Calculations on Cr7Ge in Pm-3 with TM yield a ΔEf of 0.01 eV/atom.
With HSE06@PBE, we obtain for La4SeS3O4 in Cm a theoretical minimum direct band gap of 2.810 eV.
Calculations on C6Cl4S4 in P21/c (+1.2% uniaxial strain along [001]) with vdW-DF-cx yield a hole effective mass (harmonic mean over directions) of 3.047 m0.
Calculations on hexagonal NbB2 (applied [11-20]–[0001] shear of +4.5%) with LAK yield an optical reflectance for 589 nm light of 70.34 %, a 589 nm refractive index of 2.058, a k (589 nm) of 4.290, a 193 nm refractive index of 2.430 and a k (193 nm) of 1.914.
With PET-OMAD-S (machine-learned potential), we obtain for Ga7P2Bi4Sb in R3m a volume per atom of 27.6 Å³ per atom.
With HISS, we obtain for CoRh6Pd in P4/mmm a magnetization M of 0.50 μB per atom.
With HSE06, we obtain for Ni2CoCuSn4 in P-3m1 a theoretical energy gap of 0.00 eV.
Calculations on MgHg5Te6 in P3m1 (+1% strain applied along the [11-20] axis) with r2SCAN yield a lattice constant a of 4.628 Å, a c of 22.75 Å, a ρ of 7.002 g/cc, a nearest-neighbor distance averaged over all atoms of 2.837 Å, a distance from magnesium to the closest atom in its first coordination shell of 2.807 Å and a maximum first-shell bond length around magnesium of 2.816 Å.